DFT results

## Mg₂PN₃ (space group Cmc2₁, orthorhombic), temperature: 300
Boltzmann equation in r2SCAN+rVV10 results
direction-averaged lattice thermal conductivity κ_L at 300 K from dispersion-corrected r2SCAN: 27.1 W/(m·K)
lowest directional κ_L at 300 K (r2SCAN, phonon BTE): 21.84 W/(m·K)
lattice thermal conductivity anisotropy ratio κ_max/κ_min at 300 K (BTE, r2SCAN): 1.40
mean fractional phonon linewidth at T = 300 K from r²SCAN Boltzmann transport calculations: 0.9 %
fractional contribution of intermode tunnelling to κ_ph at T = 300 K from the phonon Boltzmann equation in r2SCAN: 1 %

## Cs₄HgP₂ (space group R3̄m, rhombohedral), temperature: 300
Boltzmann equation in r2SCAN+rVV10 results
direction-averaged lattice thermal conductivity κ_L at 300 K from dispersion-corrected r2SCAN: 0.76 W/(m·K)

## rock-salt PbPo, temperature: 300
Boltzmann equation in r2SCAN+rVV10 results
direction-averaged lattice thermal conductivity κ_L at 300 K from dispersion-corrected r2SCAN: 1.77 W/(m·K)
lowest directional κ_L at 300 K (r2SCAN, phonon BTE): 1.77 W/(m·K)
lattice thermal conductivity anisotropy ratio κ_max/κ_min at 300 K (BTE, r2SCAN): 1.00
mean fractional phonon linewidth at T = 300 K from r²SCAN Boltzmann transport calculations: 6.5 %
fractional contribution of intermode tunnelling to κ_ph at T = 300 K from the phonon Boltzmann equation in r2SCAN: 6 %

## Sr₂HgO₂I₂ (space group C2/m, monoclinic)
Boltzmann equation in r2SCAN+rVV10 results
direction-averaged lattice thermal conductivity κ_L at 300 K from dispersion-corrected r2SCAN: 1.85 W/(m·K)
lowest directional κ_L at 300 K (r2SCAN, phonon BTE): 0.94 W/(m·K)
fractional contribution of intermode tunnelling to κ_ph at T = 300 K from the phonon Boltzmann equation in r2SCAN: 5 %
mean fractional phonon linewidth at T = 300 K from r²SCAN Boltzmann transport calculations: 2.3 %
lattice thermal conductivity anisotropy ratio κ_max/κ_min at 300 K (BTE, r2SCAN): 2.49